Calculated properties

3C-silicon carbide (F4̄3m), B at the Si position (B_{Si}), charge state -1 by r2SCAN -> B displacement from the ideal lattice site 0.00 Å